1. ZrTe2S in #11: rVV10 (remark: doubtful: this method may have relaxed the cell to another structure than the given one) average DOS within approximately ±0.4 eV of the Fermi level 0.251 states/eV per atom
2. VCsSSe2 in #2: LDA average DOS within approximately ±0.4 eV of the Fermi level 0.352 states/eV per atom, DOS spin polarization near EF -8.76 %, maximum spin magnetic moment on a single atom 0.410 Bohr magnetons
3. SnZnTi2 in #12: r2SCAN average DOS within approximately ±0.4 eV of the Fermi level 0.709 states/eV per atom
4. Ag4Mg2LaSr5 in #139: HISS average DOS within approximately ±0.4 eV of the Fermi level 0.707 states/eV per atom
5. Ta6C5 in #12, -1% biaxial strain in the (001) plane: HSE06 average DOS within approximately ±0.4 eV of the Fermi level 0.262 states/eV per atom, ΔE vs. the undeformed cell 4.222 meV per atom, average of the two in-plane principal stresses (tension taken as positive) -5.847 GPa
6. Nb4Co3Ir5 in P2/m: HSE12s average DOS within approximately ±0.4 eV of the Fermi level 0.570 states/eV per atom, DOS spin polarization near EF 0.46 %, maximum spin magnetic moment on a single atom 2.557 Bohr magnetons
7. Nb4Pt in Fmmm: r2SCAN average DOS within approximately ±0.4 eV of the Fermi level 0.988 states/eV per atom, maximum zone-centre vibrational frequency of the computational cell 237.8 1/cm
8. PdAu in #51, on the lattice of AuAg: HSE06 average DOS within approximately ±0.4 eV of the Fermi level 0.458 states/eV per atom
9. ZrTiF6 in Fm-3m: SOGGA (remark: not the ground state) average DOS within approximately ±0.4 eV of the Fermi level 0.440 states/eV per atom, DOS spin polarization near EF 92.08 %, maximum spin magnetic moment on a single atom 1.421 Bohr magnetons
10. PdPt4W in #47: LDA average DOS within approximately ±0.4 eV of the Fermi level 0.906 states/eV per atom
11. LCO (LiCoO2) in #59: LDA average DOS within approximately ±0.4 eV of the Fermi level 0.588 states/eV per atom
12. SnAlTa in #74: vdW-DF-cx average DOS within approximately ±0.4 eV of the Fermi level 0.451 states/eV per atom